DFT results

| Crystal | Space group | Method | Remark | ΔEf [eV atom⁻¹] |
|---|---|---|---|---|
| MgZn2Cd3O6 | P3m1 | AM05 | doubtful: it includes the strain energy of another functional's geometry | -1.38 |
| ordered In0.625Ga0.375P0.375Sb0.625 | Pm | DFT (r2SCAN) | - | -0.23 |